Simulation summary

Calculations on Ca on Hf's site next to Ti on Hf's site in monoclinic HfO2 (P21/c) (charge -1, spin 1/2, about C1 symmetry, nucleus: Hf with 7 O at 2.04 to 2.21 Å, 2.17 Å from the atom with the most spin) with DD-PBE0 on HSE06 geometries (remark: this charge is never the stable one) yield a net spin on the atom (in its Voronoi cell) of -0.006 electrons.
With r2SCAN, we obtain for interstitial H in a non-crystalline In-Ga-Zn mixed oxide (In:Ga:Zn = 4:1:1 by moles of metal) (174-atom cell, configuration 7) (remark: a learned potential made the glass; the activation energy is too high, to judge by measurements; corrected for the glass's own relaxation) a long-range migration barrier from the deepest site (charge +1) of 0.95 eV.
Calculations on the band of the skeletal bend at C bonded to three C and Hf (mixed with the skeletal bend at CH bonded to two C and Hf; the higher in wavenumber of 2 such; 2 modes per cell) at the reacting site after the step Si-H* + Hf(MeCp)2Me(OMe) → Si-Hf(MeCp)2(OMe)* + CH4 on Si(100)-(2×1), with one H on each dimer atom (1.2 nm² cell) with rev-vdW-DF2 (remark: not checked against measurements; the product may have lower forms) yield an infrared intensity (per cell, field normal to the surface) of 0.0 km/mol.
Calculations on a Ru interstitial in tetragonal hafnium silicate (I41/amd) (ground-state configuration along the migration path) with r2SCAN (remark: the supercell may bias an open shell's anisotropy; not checked against measurements) yield a lowest principal value of the elastic dipole (positive if it expands the crystal) (charge +1, Fermi level at the valence band top) of 7.7 eV, a middle principal value of the elastic dipole (positive if it expands the crystal) (charge +1, Fermi level at the valence band top) of 13.6 eV and a highest principal value of the elastic dipole (positive if it expands the crystal) (charge +1, Fermi level at the valence band top) of 18.2 eV.
With r2SCAN, we obtain for Al substituting for Si at the coincidence interface of tetragonal MoSi2(110) with N-terminated TiN(111) (substituting on the most compressed Si site, one solute atom per 0.71 nm², matched at 4:9 surface cells, rotated by 0.1°, TiN strained by 0.9% and 0.6%) (remark: not checked against measurements; an idealized interface, with no sites tried inside the TiN) a segregation energy from a substitutional site in bulk MoSi2 (negative if bound) of -0.67 eV.
Calculations on one impact of a neutral 50 eV Ar atom on adsorbate-free Mo(110) (impact at 55° to the surface normal on a slab at 0 K, incoming line at perpendicular distances of 1.26 and 1.00 Å from two uppermost Mo atoms, depth positive below the highest host atom and negative above) with r²SCAN molecular dynamics (remark: one trajectory, not a mean) yield a distance from the projectile to its nearest atom (at 26 fs) of 2.32 Å, a distance from the projectile to its nearest atom (at 30.4 fs) of 1.84 Å, a distance from the projectile to its nearest atom (at 40.1 fs) of 1.86 Å, a distance from the projectile to its nearest atom (at 45.5 fs) of 1.53 Å, a distance from the projectile to its nearest atom (at 51.7 fs) of 1.94 Å and a distance from the projectile to its nearest atom (at 68.1 fs) of 3.90 Å.
With HSE06 on r²SCAN geometries, we obtain for a Ga atom (bonded to 4 O at 1.81 to 1.93 Å) in amorphous Ga-Zn oxide (Ga:Zn = 1:5) (defect-free, quenched sample 3) (remark: such values missed their lab check; a learned potential made the glass) a quadrupole coupling C_Q of ⁷¹Ga of -20.5 MHz.
With HSE06 on r²SCAN geometries, we obtain for an O atom (bonded to 1 In and 3 Zn at 2.01 to 2.13 Å) in amorphous multicomponent oxide with In, Ga and Zn cations in a mole ratio of 1:1:2 (quenched sample no. 7, free of defects) (remark: such values missed their lab check; a learned potential made the glass) a quadrupole coupling C_Q of ¹⁷O of -1.98 MHz.
With HSE06 ΔSCF on r²SCAN+rVV10 geometries, we obtain for a surface Ga atom (bonded to 3 As, and to N of the adsorbate; 0.2 Å below the adsorbate-free surface's top heavy atom) beside intact adsorbed Ta(NMe2)5 on bare GaAs(110) (coverage 0.74 per nm²) (remark: its lab check passed, but had no case like this) a core-level Ga 2p3/2 binding-energy shift (relative to the substrate's own line) of -0.16 eV.
With r2SCAN, we obtain for an O atom (bonded to 1 In, 1 Ga and 2 Zn; 3.13 Å from the defect) at an O vacancy holding one H (charge -1; as H on metal; the missing O was bonded to 3 In; nearest metals In at 1.7 Å, In at 1.8 Å, In at 2.2 Å, Zn at 3.1 Å and In at 3.2 Å) in amorphous InGaZnO4 (remark: not checked against measurements; a learned potential made the glass; it may ionize in a larger cell; metals trap two of the electrons, and in HSE06 such forms are almost never as stable as charge +1; without the cell's charged background, about 0.2 eV higher per unit of positive charge; with the core hole its sign may differ) an initial-state O 1s binding-energy shift (relative to its element's mean in the defect-free film) of 0.10 eV and an initial-state O 1s binding-energy shift (relative to the same atom without the defect) of -0.28 eV.
Calculations on Ti(NMe2)4 adsorbed on hydroxylated rutile SnO2(110), with 4.7 terminal OH and 4.7 bridging OH per nm² (molecularly adsorbed at 0.78 per nm²) with r²SCAN+rVV10 (remark: the gap nearly closes, so it's sensitive to the cell and method; at best metastable, as a reacted form is lower in r2SCAN+rVV10) yield a net Bader charge on the adsorbate of 0.15 e and a vacuum level shift on adsorption of -0.64 eV.
Calculations on an isolated Cl adatom on the bare InP(110) surface with HSE06//r²SCAN+rVV10 (remark: the same calculation in r2SCAN+rVV10 missed its lab check on barriers) yield a hopping diffusion barrier in the easiest direction of 0.474 eV.